{"formula": "W(001)/orthorhombic Hf₀.₅Zr₀.₅O₂/W(001) stack with 6.0 extra O atoms per nm²", "case": "H on O's site (1.1 Å outside the electrode's outer plane that the polarization points towards; nearest its centre are H at 0.0 Å, W at 2.0 Å and W at 2.0 Å) in a stack", "xc": "PBEsol on r²SCAN geometries", "remark": "atoms' shifts narrowly missed their lab check; one small model of the interface; the stack has a lower, rebuilt form; includes a wider rearrangement of the stack", "defect-induced W 4f core-level binding energy shift (initial-state approximation, single atom at 2.0 Å from the defect centre, lower-valued of 2 groups there) [eV]": -0.43, "defect-induced ΔEB(W 4f) (initial state, one atom 2.0 Å from the defect center, higher of 2 distinct values there) [eV]": 0.01, "defect-induced initial-state ΔEB(Zr 3d) for one atom at a distance of 2.4 Å from the defect center [eV]": 0.14, "defect-induced O 1s core-level binding energy shift (initial-state approximation, single atom at 2.5 Å from the defect centre, lower-valued of 2 groups there) [eV]": -0.05, "defect-induced ΔEB(O 1s) (initial state, one atom 2.5 Å from the defect center, higher of 2 distinct values there) [eV]": 0.04, "defect-induced initial-state ΔEB(O 1s) for one atom at a distance of 2.6 Å from the defect center [eV]": 0.49}